compound; symmetry; theory; mean interband ε2 from 800 to 2500 nm
Ca2NiIrSn4; Amm2, orthorhombic; r2SCAN; 25